Compound & Case & Functional & Remark & Result \\
\hline
a-InGaZnO$_4$ (cooling rate 270 K/ps) & O atom (bonded to 3 In and 1 Zn; 3.23 Å from the defect) at an O vacancy with one H 2.3 Å away (charge -1; as H on metal; the missing O was bonded to 2 In and 2 Zn; the metals nearest to the vacant site are Zn at 1.6 Å, In at 1.8 Å, Zn at 1.9 Å, In at 2.3 Å and Ga at 3.4 Å) & LAK on r2SCAN geometries & such values missed their lab check; a learned potential made the glass; it may ionize in a larger cell; metals trap two of the electrons, and in HSE06 such forms are almost never as stable as charge +1 & NQCC C_Q for ¹⁷O -1.88 MHz \\
amorphous In-Ga-Zn oxide (In:Ga:Zn = 1:2:1) & O atom (bonded to 1 In and 2 Ga; 3.57 Å from the defect) at an O vacancy (charge +2; the missing O was bonded to 1 In, 1 Ga and 1 Zn; nearest metals Zn at 2.4 Å, Ga at 2.8 Å, In at 2.9 Å, Ga at 3.1 Å and Ga at 3.2 Å) & LAK on r2SCAN geometries & such values missed their lab check; a learned potential made the glass & NQCC C_Q for ¹⁷O 4.09 MHz \\
amorphous In-Ga oxide (In:Ga = 3:1) & O atom (bonded to 3 In at 2.06 to 2.19 Å), defect-free, quenched sample 6 & r2SCAN with semicore states & such values missed their lab check; a learned potential made the glass & NQCC C_Q for ¹⁷O 5.20 MHz \\
Ga-Zn-O in the amorphous phase (Ga:Zn at. ratio 1:2) & O atom (bonded to 1 Ga and 3 Zn; 2.75 Å from the defect) at an O vacancy (charge +2; the missing O was bonded to 4 Zn; nearest metals Zn at 2.4 Å, Zn at 2.5 Å, Zn at 2.7 Å, Zn at 2.8 Å and Zn at 3.2 Å) & r²SCAN & such values missed their lab check; a learned potential made the glass & NQCC C_Q for ¹⁷O 2.45 MHz; asymmetry parameter of the nuclear quadrupole interaction 0.77 \\
a-In–Ga–Zn–O with cation ratio In:Ga:Zn = 5:1:3 & O atom (bonded to 3 In and 1 Zn; 2.83 Å from the defect) at interstitial H (charge -1; as H on metal; nearest metals In at 2.0 Å, In at 2.0 Å, Zn at 2.6 Å, Zn at 3.0 Å and Ga at 3.2 Å) & r²SCAN & such values missed their lab check; a learned potential made the glass; usually not the lowest form at this charge & NQCC C_Q for ¹⁷O -1.54 MHz; asymmetry parameter of the nuclear quadrupole interaction 0.34 \\
amorphous Ga-Zn oxide (Ga:Zn = 5:1) & O atom (bonded to 3 Ga; 3.68 Å from the defect) at an O vacancy with one H 2.9 Å away (charge -1; as H on metal; the missing O was bonded to 3 Ga; the metals nearest to the vacant site are Ga at 1.6 Å, Ga at 1.6 Å, Ga at 2.1 Å, Ga at 3.4 Å and Ga at 3.4 Å) & HSE06 on r2SCAN geometries & such values missed their lab check; a learned potential made the glass; metals trap two of the electrons & NQCC C_Q for ¹⁷O 5.84 MHz \\
amorphous Ga2O3 & O atom (bonded to 3 Ga; 3.31 Å from the defect) at an O vacancy holding one H (charge -1; as H on metal; the missing O was bonded to 3 Ga; nearest metals Ga at 1.6 Å, Ga at 1.9 Å, Ga at 2.1 Å, Ga at 3.2 Å and Ga at 3.4 Å) & LAK on r2SCAN geometries & such values missed their lab check; a learned potential made the glass; metals trap two of the electrons & NQCC C_Q for ¹⁷O 5.67 MHz \\
a-In–Ga–Zn–O with cation ratio In:Ga:Zn = 3:1:1 & O atom (bonded to 3 In and 1 Ga; 3.15 Å from the defect) at interstitial H (charge -1; as H on metal; nearest metals In at 1.7 Å, Ga at 2.4 Å, Ga at 2.9 Å, In at 2.9 Å and In at 3.2 Å) & HSE06 on r2SCAN geometries & such values missed their lab check; a learned potential made the glass; usually not the lowest form at this charge; the sign means little, as η is near 1 & NQCC C_Q for ¹⁷O -1.84 MHz \\